DFT results

Task: estimate the r2SCAN ΔSCF result for Ti replacing Si in β-N₄Si₃ (No. 176) (charge 0, atom: N with 2 Si at 1.71 Å and 1 Ti at 1.88 Å, 1.9 Å from the defect) (remark: such values missed their lab check).
Answer: N 1s binding energy shift with respect to the corresponding site in the pristine bulk -0.60 eV, N 1s XPS chemical shift vs. the mean of all nitrogen sites in the defect-free crystal -0.90 eV, initial-state term of ΔEB(N 1s) (defective minus perfect crystal, same site) -0.22 eV and core-hole screening component of the nitrogen 1s XPS chemical shift vs. the same crystallographic site in the defect-free crystal -0.38 eV

Task: estimate the RPBE ΔSCF on r2SCAN+rVV10 geometries result for an N atom (bonded to N and O, and to Ni of the surface) of intact adsorbed N2O on pristine NiAl (110) facet (adsorbate coverage of 1.08 per nm²) (remark: not checked against measurements; at best metastable, as a reacted form is lower).
Answer: core-level N 1s binding-energy shift (relative to N bonded to N and O in gaseous N2O, after adding the adsorbate-free surface's work function) -8.06 eV

Task: estimate the HSE06 ΔSCF on r2SCAN geometries result for Mo replacing Ga in wurtzite GaN (charge +3, atom: N with 1 Mo at 1.87 Å and 3 Ga at 2.08 Å, 1.9 Å from the defect) (remark: such values missed their lab check; less sure, as charge may have moved towards the hole).
Answer: N 1s core-level shift (CLS) referenced to the ideal bulk crystal 2.15 eV

Task: estimate the PBEsol ΔSCF on r2SCAN geometries result for N on O's site next to a vacancy of O in HfZrO4 (Pc) (polar orthorhombic phase, Hf and Zr in alternate (001) planes, charge -1, on the O site with 2 Hf at 2.12 to 2.24 Å and 2 Zr at 2.15 to 2.26 Å and the O site with 2 Hf at 2.13 to 2.25 Å and 2 Zr at 2.13 to 2.26 Å, atom: N with 2 Hf at 2.08 to 2.13 Å, 2 Zr at 2.11 to 2.23 Å and 3 O at 2.59 to 2.70 Å, part of the defect) (remark: such values missed their lab check).
Answer: N 1s XPS chemical shift vs. N on the O site (q = -1) 0.10 eV

Q: What does PBEsol ΔSCF on r2SCAN geometries give for N on C's site next to interstitial N in 4H-SiC (P63mc) (4H polytype, charge 0, on the C site with 4 Si at 1.88 to 1.90 Å, atom: N with 1 N at 1.41 Å and 2 Si at 1.71 Å, part of the defect) (remark: such values missed their lab check)?
A: The N 1s XPS chemical shift vs. N on the C site (q = +1) is -1.39 eV.

Q: What does PBEsol ΔSCF on r2SCAN+rVV10 geometries give for an N atom (in C4H12NSi; bonded to 2 C and Si; accepting an H bond from O) of the adsorbed product of the step O-H* + SiH2(NEt2)2 → O-SiH2(NEt2)* + HNEt2 on amorphous SiO₂ surface at a coverage of 4.1 OH per nm² (adsorbate coverage of 0.69 per nm²) (remark: not checked against measurements; one small patch, and a learned potential made the glass; the surface is metastable, as it has a lower form; the product may have lower forms)?
A: The core-level N 1s binding-energy shift (relative to N bonded to 2 C and Si in gaseous SiH2(NEt2)2) is 0.80 eV.

Task: estimate the PBEsol ΔSCF on r2SCAN+rVV10 geometries result for an N atom (bonded to 2 H and C, and to Mo of the surface) of intact adsorbed BuNH2 on clean Mo(110) (adsorbate coverage of 0.89 per nm²) (remark: not checked against measurements).
Answer: core-level N 1s binding-energy shift (relative to N bonded to 2 H and C in gaseous BuNH2, after adding the adsorbate-free surface's work function) -0.09 eV

Task: estimate the HSE06 ΔSCF on r2SCAN geometries result for C replacing N adjacent to a N monovacancy in cubic BN (charge 0, atom: N with 4 B at 1.55 to 1.58 Å, 2.6 Å from the defect) (remark: such values missed their lab check).
Answer: N 1s core-level shift (CLS) referenced to the ideal bulk crystal -0.32 eV

Task: estimate the r2SCAN ΔSCF on r2SCAN+rVV10 geometries result for an N atom (bonded to 2 C and Si; one of 2 alike) of intact adsorbed SiH(NMe2)3 on clean NiSi(010) (Pnma setting, b the shortest axis) (adsorbate coverage of 0.89 per nm²) (remark: not checked against measurements; the thin slab distorts; the surface is metastable, as it has a lower form; at best metastable, as a reacted form is lower; the hole is probably overscreened in this small cell).
Answer: work-function-corrected N 1s BE shift (adsorbate-free surface Φ added) relative to N coordinated to 2 C and one Si in tris(dimethylamino)silane (TDMAS) vapor -0.19 eV and final-state (screening) part of the N 1s shift (relative to N bonded to 2 C and Si in gaseous SiH(NMe2)3, after adding the adsorbate-free surface's work function) -1.72 eV

Task: estimate the RPBE ΔSCF on r2SCAN+rVV10 geometries result for an N atom (bonded to 3 C; one of 2 alike) of intact adsorbed 1,3-dimethylimidazol-2-ylidene on clean Cu(111) (adsorbate coverage of 1.14 per nm²) (remark: not checked against measurements; the hole is probably overscreened in this small cell).
Answer: core-level N 1s binding-energy shift (relative to N bonded to 3 C in gaseous IMe, after adding the adsorbate-free surface's work function) -0.17 eV

Task: estimate the PBEsol ΔSCF on r2SCAN+rVV10 geometries result for an N atom (in C2H6N; bonded to 2 C, and to Ga of the surface) of the adsorbed product of the step Hf(NMe2)4 → Hf(NMe2)3* + NMe2* on pristine GaAs (110) facet (adsorbate coverage of 0.74 per nm²) (remark: not checked against measurements; the product may have lower forms).
Answer: N 1s BE shift from N attached to 2 C and one Hf in TDMAHf vapor -0.79 eV

Task: estimate the PBEsol ΔSCF on r2SCAN+rVV10 geometries result for an N atom (in C6H19AlN3; bonded to H, 2 C and Al) of reacted Al(NMe2)3 (turned into C6H19AlN3 (with H from the slab, on Si)) on H-terminated Si(100)-(2×1) (one H per dimer atom) (adsorbate coverage of 0.85 per nm²) (remark: not checked against measurements; other products may be lower).
Answer: shift in nitrogen 1s binding energy from that of N bonded to 2 C and Al in vapor-phase tris(dimethylamino)aluminum (TDMAA) 1.95 eV

Q: What does PBEsol ΔSCF on r2SCAN+rVV10 geometries give for an N atom (in C2H7N, which has no bond to the surface; bonded to H and 2 C; donating an H bond to O) of reacted Zr(NMe2)4 (split into C6H18N3Zr (on Hf and O) and C2H7N (with H from the slab, with no bond to the surface)) on OH-terminated m-HfO₂(1̄11) (terminal OH: 2.3 nm⁻², bridging OH: 2.3 nm⁻²) (adsorbate coverage of 0.76 per nm²) (remark: not checked against measurements; other products may be lower)?
A: The nitrogen 1s binding energy minus that of nitrogen bonded to 2 carbon atoms and one zirconium atom in gaseous Zr(NMe2)4 is 0.83 eV.

Task: estimate the r2SCAN ΔSCF on r2SCAN+rVV10 geometries result for an N atom (bonded to 2 C and Si, and to Al of the surface) of intact adsorbed SiMe3(NMe2) on pristine α-Al₂O₃(0001) (adsorbate coverage of 0.73 per nm²) (remark: not checked against measurements).
Answer: N 1s core-level shift (CLS) from the N site with 2 C and one Si as nearest neighbors in an isolated DMATMS molecule 1.17 eV, N 1s XPS binding energy shift due to initial-state effects, relative to N attached to 2 C and Si in N-(trimethylsilyl)dimethylamine (TMSDMA) vapor 2.17 eV and final-state component of the N 1s CLS vs N bonded to 2 C and Si in Me3SiNMe2(g) -1.00 eV

Q: What does HSE06 ΔSCF give for an N atom (bonded to 3 Si at 1.70 to 1.73 Å; 6.1 Å from the defect's centre; 1.9 Å into the amorphous Si4O5N2 from the interface) at a Si vacancy (charge -1; spin moment 1 μB; 1.8 Å into the Si from the interface) in a stack of Si₄O₅N₂ film on the Si(001) substrate (remark: atoms' shifts narrowly missed their lab check; one small model of the interface; the mean of any spin-split line)?
A: The ΔBE(N 1s) vs. the interior mean of defect-free amorphous Si₄O₅N₂ is -0.99 eV.

Q: What does r2SCAN ΔSCF on HSE06 geometries give for an N atom (bonded to 1 H at 1.03 Å, 2 Si at 1.90 to 1.91 Å and 1 Ga at 2.11 Å; 4.0 Å from the defect's centre; 1.4 Å into the amorphous Si3N4 from the interface at the Ga face (0001) of GaN) at a Ga dangling bond (backed by three N) (charge +1; 1.1 Å into the GaN from the interface at the Ga face (0001) of GaN) in a stack of polar-oriented GaN with Si₃N₄ overlayers (remark: atoms' shifts narrowly missed their lab check; one small model of the interface)?
A: The N 1s BE shift vs. the same atom without the defect is 0.47 eV.